First-principles data

a free-standing (001) film of 6 cation layers cut from antipolar orthorhombic (Pbca) ZrO2 (indexed on a 10.1 × 5.3 × 5.1 Å cell, bare, doped with 2 Y for Zr and 1 O vacancy per 53 Å² cell, dopants in the second cation layer) was studied in one-shot HSE06 on r2SCAN+rVV10 orbitals and geometries (remark: the same calculation in r2SCAN+rVV10 missed its lab check; the doped film is only metastable with the dopants in the middle; includes a rearrangement of a face with the dopants in the middle), where its E_seg(Y) relative to the slab's central layers (negative means segregation is preferred) equals -0.496 eV per Y.